HgNi3O4 (P63/mmc), (10-10) surface
functional: r²SCAN+U
surface energy: 1.01 J/m²

rhombohedral HfN(01-12) (R-3m, #166)
functional: GGA-PBEsol
surface energy: 2.09 J/m²